Simulation summary

Q: What does a mean-field microkinetic model on r2SCAN+rVV10//rev-vdW-DF2 (worse than guessing on published processes) give for thermal ALD of Ir on Ir(111) from Ir(EtCp)(CO)2, then O2, then H2 (doses: 10 Pa for 2 s then 100 Pa for 10 s then 100 Pa for 10 s, with 5 s purges) (remark: this model missed its lab check; the precursor already loosens a ligand as it lands; the model has no sink for the precursor's carbon, so any that stays limits growth; no growth of Ir, with solid C favoured; that may be false, as this functional puts deposition too far uphill)?
A: The net areal density of Ir atoms added per cycle at 100 °C is 0.00 atoms/nm².

Task: estimate the a mean-field microkinetic model on RPBE//rev-vdW-DF2 (worse than guessing on published processes) result for Ir(Me-amd)(CO)2/SiH2Cl2 thermal ALD of IrSi on Si-terminated IrSi(011) (b < a < c setting) (doses: 10 Pa for 2 s then 100 Pa for 10 s, with 5 s purges, Me-amd: N,N'-dimethylacetamidinate) (remark: this model missed its lab check; growth from the precursor alone may be false; the precursor already loosens a ligand as it lands; the model has no sink for the precursor's carbon, so any that stays limits growth; no growth of IrSi, with solid C favoured; that may be false, as this functional puts deposition too far uphill).
Answer: net areal density of Ir atoms added per cycle at 100 °C 0.00 atoms/nm², net areal density of Si atoms added per cycle at 100 °C 0.00 atoms/nm², net areal density of Ir atoms added per cycle at 200 °C 0.00 atoms/nm² and net areal density of Si atoms added per cycle at 200 °C 0.00 atoms/nm²